α-gallium mononitride, pair made of a Li-for-Ga substitution and a P-for-N substitution (Li_Ga–P_N), charge +1, spin 1/2, about C1 symmetry, nucleus: N with 1 Li at 1.88 Å and 3 Ga at 1.89 to 1.91 Å, 2.94 Å from the atom with the most spin, mean of 2 alike by PBEsol on HSE06 geometries (remark: this charge is never the stable one) => ¹⁴N Fermi contact hyperfine constant 10.7 MHz, ¹⁴N anisotropic hyperfine constant b (A∥ = a + 2b) 4.44 MHz, CQ(¹⁴N) -1.55 MHz, N↑ − N↓ in the atom's Voronoi cell 0.092 electrons
AlN(0001), with three F for every four top Al atoms, surface Al atom (bonded to F and 3 N; 1.7 Å below the adsorbate-free surface's top heavy atom) beside intact adsorbed acetic acid, coverage 1.00 per nm² by r²SCAN ΔSCF on r²SCAN+rVV10 geometries (remark: its lab check passed, but had no case like this; the slab has an unscreened polarization field; the slab's own field lowers the top's lines by roughly 0.55 eV against the substrate's; its calibration, in a metal, may not carry over; a bond of the surface opens) => Al 2p3/2 binding energy (referenced to the vacuum level of the adsorbate-free surface, calibrated to one measured line) 79.74 eV
gaseous SiMe2(NC4H8), name: dimethyl(pyrrolidino)silicon by binary-encounter-Bethe (BEB) theory on G0W0 levels//ωB97X-D3(BJ) (remark: not checked against measurements) => electron energy at the ionization cross section maximum 70 eV
Ni3Si in Pm-3m, interstitial N next to a vacancy of Ni by PBEsol + defect scattering theory (remark: not checked against measurements; may not be converged with the cell's size) => residual resistivity per atomic percent in the dilute limit 71.3 μΩ cm per at.%
amorphous 3:1:2 indium-gallium-zinc oxide, mean spectrum of 8 random O atoms, pristine, quenched model 5, 1 eV broadening, energies calibrated against the measured ZnO peak by LAK with a full core hole on r²SCAN geometries (remark: such values missed their lab check; a learned potential made the glass) => O K-edge absorption onset at a cross section of 0.25 Mb 531.63 eV, intensity-weighted mean energy of the O K-edge absorption (528–548 eV) 538.46 eV, X-ray energy at which the O K-edge absorption has its only peak 534.5 eV
Ga-Zn-O in the amorphous phase (Ga:Zn at. ratio 1:2), O atom (neighbours Ga at 1.87 Å (which has 4 O), Zn at 1.89 Å (3 O), Zn at 1.92 Å (3 O); 2.69 Å from the defect) at an O vacancy holding one H (charge +1; as H on metal; the missing O was bonded to 1 Ga and 2 Zn; nearest metals Ga at 1.8 Å, Zn at 1.9 Å, Zn at 2.4 Å, Zn at 3.3 Å and Zn at 3.4 Å) by LAK on r²SCAN geometries (remark: such values missed their lab check; a learned potential made the glass) => electric quadrupole coupling constant C_Q of the O-17 nucleus 5.11 MHz, electric-field-gradient (EFG) asymmetry η 0.46
amorphous 5:1:6 indium-gallium-zinc oxide, O atom (bonded to 3 In and 1 Zn; 3.17 Å from the defect) at an O vacancy with one H 2.0 Å away (charge -1; as H on metal; the missing O was bonded to 1 In, 1 Ga and 1 Zn; the metals nearest to the vacant site are Zn at 1.6 Å, Ga at 1.7 Å, In at 2.3 Å, Zn at 3.4 Å and In at 3.4 Å) by DFT (r2SCAN) (remark: such values missed their lab check; a learned potential made the glass; it may ionize in a larger cell; metals trap two of the electrons, and in HSE06 such forms are almost never as stable as charge +1) => electric quadrupole coupling constant C_Q of the O-17 nucleus 1.94 MHz, electric-field-gradient (EFG) asymmetry η 0.74
amorphous In-Zn oxide (In:Zn = 2:1), In atom (bonded to 5 O; 2.28 Å from the defect) at an O vacancy (charge +2; the missing O was bonded to 4 In and 1 Zn; nearest metals In at 2.3 Å, In at 2.3 Å, Zn at 2.4 Å, In at 2.4 Å and In at 2.5 Å) by DFT (r2SCAN) (remark: not checked against measurements; a learned potential made the glass; without the cell's charged background, about 0.2 eV higher per unit of positive charge; with the core hole its sign may differ) => initial-state In 1s core-level binding energy shift relative to the In average in the defect-free film 0.36 eV, In 1s BE shift (initial state only, same atom, defective minus pristine) 0.33 eV
4H-carborundum in No. 186, Ru interstitial (Ruᵢ), μ_tot(q = -1) = 1 μB, μ_tot(q = -2) = 0 μB by HISS (remark: such values missed their lab check) => reorganisation energy λ for q = -1, starting at the q = -2 equilibrium geometry 0.56 eV, mean number of phonons emitted (Huang–Rhys factor) on relaxing in charge state -1 from the charge -2 geometry 18, effective vibrational quantum ħΩ at charge -1 along the generalized coordinate Q between charge states -1 and -2 27 meV, reorganisation energy λ for q = -2, starting at the q = -1 equilibrium geometry 0.64 eV, mean number of phonons emitted (Huang–Rhys factor) on relaxing in charge state -2 from the charge -1 geometry 16, effective vibrational quantum ħΩ at charge -2 along the generalized coordinate Q between charge states -1 and -2 35 meV
gaseous B(OMe)2, name: dimethoxoboron by G0W0@ωB97X-D3(BJ)//ωB97X-D3(BJ) (remark: not checked against measurements) => binding energy of occupied level 7 counted down from the HOMO, degenerate levels counted once 15.2 eV, binding energy of occupied level 8 counted down from the HOMO, degenerate levels counted once 15.3 eV, binding energy of occupied level 9 counted down from the HOMO, degenerate levels counted once 16.0 eV, binding energy of occupied level 10 counted down from the HOMO, degenerate levels counted once 16.2 eV, binding energy of occupied level 11 counted down from the HOMO, degenerate levels counted once 16.4 eV, binding energy of occupied level 12 counted down from the HOMO, degenerate levels counted once 17.1 eV
reaction Ir(Me-amd)(CO)* → Ir(Me-amd)* + CO* on Si-terminated IrSi(011) (axes b < a < c) precovered with 15.3 Si per nm², 1.57 nm² cell, Me-amd: N,N'-dimethylacetamidinate by optB88-vdW//rev-vdW-DF2 (remark: this method puts whole depositions too far uphill; the surface itself rearranges; the layer rearranges into a higher form than its reference, and a lower one may exist; the layer is metastable) => ΔEr (each adsorbed species calculated separately) 0.06 eV
AlH(CH₃)₂* → AlH(CH₃)* + CH₃* on N(CH₃)₂-precovered (4.3 nm⁻²) Al/Sc-terminated Al₃Sc(111), 1.16 nm² of surface per periodic cell by harmonic transition-state theory on r²SCAN+rVV10//rev-vdW-DF2 (remark: the same calculation in rev-vdW-DF2 missed its lab check on clean surfaces' barriers; the layer rearranges into a higher form than its reference, and a lower one may exist; the barrier may be far too high, as the path may not begin at the reactant's lowest pose; the surface itself rearranges) => log10 of the site-normalized backward rate constant in s⁻¹ at unit coverages, 300 °C 0.8
Si–N bond cleavage in Si(NH₂)F₂-N(SiH₃)₂ (a silicon nitride cluster model) by HF₂⁻ with NH₄⁺ in aqueous solution, associative mechanism, 3 additional explicit waters, preformed etchant complex at 1 mol/L by ωB97M-V/C-PCM//B3LYP-D4 (remark: this method missed its lab check; the change with temperature is unreliable; probably overstates the barrier, as another protonated group would leave first; ωB97M-V's Si-N barriers are far below those from measured etch rates) => decadic logarithm of the Eyring–Polanyi rate per bond in s⁻¹ at 80 °C with the pre-formed etchant complex at 1 mol dm⁻³ 5.6
orthorhombic dinickel silicide (Ni₂Si) in No. 62, Be diffusing by the vacancy mechanism, substitutional on the Ni site, paired with a Ni vacancy, b < a < c setting by DFT (r2SCAN) (remark: not checked against measurements; activation energies built on it missed their lab check) => migration barrier Em (∥ [010]) 1.24 eV, in-plane (001) migration barrier, upper bound 1.47 eV, upper limit on the migration energy for diffusion in all three dimensions 1.50 eV, E_saddle,max (solute hops) − E_min (solute–vacancy pair) 1.14 eV
iridium(111) carrying a quarter monolayer of oxygen in fcc hollows, (2×2), band of the C-H stretch of CH bonded to two C and Ru (the lower in wavenumber of 2 such; one mode per cell) at the reacting site after the step Ru(EtCp)2 → C14H17Ru* + H* (Ru(EtCp)2 dissociates at a C-H bond of an ethyl's CH3), cell covering 1.0 square nanometres by DFT-PBEsol (remark: such values missed their lab check in r2SCAN+rVV10; the product may have lower forms) => wave number (harmonic) 3059 cm⁻¹
hydroxylated monoclinic HfO₂(-111) surface carrying 2.3 terminal and 2.3 bridging OH per nm², modified by F substitution of OH at 3.1 per nm², recoil ejection of HfF from the surface, outward-normal kick to the whole HfF group incl. shared ligands, 6 Hf-O and 1 F-Hf bonds to the surface, Hf 2.66 Å below the highest atom, 1.31 nm² cell, 0 K, one trajectory, 22.49 eV recoil, departing fragment = kicked atoms plus ligands that stayed on them, minus any that broke away by r²SCAN molecular dynamics (remark: may be off, as the trajectory didn't conserve energy well) => restoring force on the departing fragment at 259.3 fs 1.10 eV/Å